Calculated properties

Crystal & Symmetry & Functional & Total magnetic moment per atom [μB per atom] \\
\hline
Ge1 La3 Ni1 S7 & P1, triclinic & r²SCAN & 0.0 \\